DFT results

At the RPBE ΔSCF on r²SCAN+rVV10 geometries level, a surface Mo atom (bonded to 10 Mo, and to 2 C and Ru of the adsorbate; level with the adsorbate-free surface's top heavy atom) beside reacted tricarbonyl(2,3-dimethylbutadiene)ruthenium (split into C8H10O2Ru (on Mo) and CO (on Mo)) on bare Mo(110) (coverage 0.89 per nm²) (remark: its lab check passed, but had no case like this; other products may be lower) shows a core-level Mo 3d5/2 binding energy (from the Fermi level, calibrated to one measured line) of 227.77 eV and a core-level Mo 3d5/2 binding-energy shift (relative to the substrate's own line) of -0.12 eV.